an O vacancy with added N near the interface of amorphous HfO2 on amorphous In2O3, 0.0 Å into the amorphous HfO2 from interface 1; HSE (remark: one site in one model; a metastable level; this method missed its lab check); thermodynamic charge-state transition energy (0/-1) measured from the valence band top of amorphous In2O3: 1.56 eV